Simulation summary

Task: estimate the r2SCAN+rVV10 result for monoclinic RbSbCl6 (C2/c).
Answer: modulus of the antimony nuclear quadrupole coupling e²Qq/h 17.0 MHz and maximum antimony nuclear quadrupole resonance (NQR) frequency 4.70 MHz

Task: estimate the r²SCAN result for MgNiB4 (Pbam).
Answer: modulus of the nickel nuclear quadrupole coupling e²Qq/h 19.1 MHz and maximum nickel nuclear quadrupole resonance (NQR) frequency 9.99 MHz

Q: What does r²SCAN give for orthorhombic BaMgIn2Ge (Imm2)?
A: The modulus of the magnesium nuclear quadrupole coupling e²Qq/h is 3.99 MHz, the maximum magnesium nuclear quadrupole resonance (NQR) frequency is 1.19 MHz, the electric field gradient V_zz at Ge is -11.1 ×10²¹ V/m², the Ge quadrupolar asymmetry parameter η_Q is 0.17, the modulus of the germanium nuclear quadrupole coupling e²Qq/h is 52.6 MHz and the maximum germanium nuclear quadrupole resonance (NQR) frequency is 8.74 MHz.

Task: estimate the r²SCAN result for tetragonal BaRh2GaAs (I4mm).
Answer: modulus of the arsenic nuclear quadrupole coupling e²Qq/h 1.98 MHz and maximum arsenic nuclear quadrupole resonance (NQR) frequency 0.988 MHz

Q: What does r²SCAN give for MgCu2In (P63/mmc)?
A: The modulus of the copper nuclear quadrupole coupling e²Qq/h is 10.3 MHz, the maximum copper nuclear quadrupole resonance (NQR) frequency is 5.15 MHz, the electric field gradient V_zz at In is 20.9 ×10²¹ V/m², the In quadrupolar asymmetry parameter η_Q is 0.00, the modulus of the indium nuclear quadrupole coupling e²Qq/h is 391 MHz and the maximum indium nuclear quadrupole resonance (NQR) frequency is 65.2 MHz.

Task: estimate the r2SCAN+U result for MnNbO3F (P21/m).
Answer: modulus of the niobium nuclear quadrupole coupling e²Qq/h 46.0 MHz, maximum niobium nuclear quadrupole resonance (NQR) frequency 7.56 MHz, electric field gradient V_zz at F -5.40 ×10²¹ V/m² and F quadrupolar asymmetry parameter η_Q 0.54

Task: estimate the r²SCAN result for tetragonal CaCu2Au4 (I4/mmm).
Answer: modulus of the copper nuclear quadrupole coupling e²Qq/h 2.27 MHz and maximum copper nuclear quadrupole resonance (NQR) frequency 1.13 MHz

Q: What does r²SCAN give for orthorhombic Ba2Pt8Ge (Amm2)?
A: The modulus of the germanium nuclear quadrupole coupling e²Qq/h is 33.3 MHz and the maximum germanium nuclear quadrupole resonance (NQR) frequency is 5.42 MHz.

Task: estimate the r2SCAN+U result for trigonal Ba3SrMo2O9 (P-3m1).
Answer: modulus of the molybdenum nuclear quadrupole coupling e²Qq/h 7.62 MHz and maximum molybdenum nuclear quadrupole resonance (NQR) frequency 2.29 MHz

Q: What does r²SCAN give for tetragonal Ta2Rh2InSb (I-42d)?
A: The modulus of the antimony nuclear quadrupole coupling e²Qq/h is 16.8 MHz and the maximum antimony nuclear quadrupole resonance (NQR) frequency is 5.03 MHz.

Q: What does r2SCAN+U give for rhombohedral BaNiF6 (R-3m)?
A: The modulus of the nickel nuclear quadrupole coupling e²Qq/h is 2.41 MHz, the maximum nickel nuclear quadrupole resonance (NQR) frequency is 1.20 MHz, the electric field gradient V_zz at F is 22.2 ×10²¹ V/m² and the F quadrupolar asymmetry parameter η_Q is 0.17.

Q: What does r²SCAN give for NbNi2Ir (P4/mmm)?
A: The modulus of the nickel nuclear quadrupole coupling e²Qq/h is 10.3 MHz and the maximum nickel nuclear quadrupole resonance (NQR) frequency is 5.67 MHz.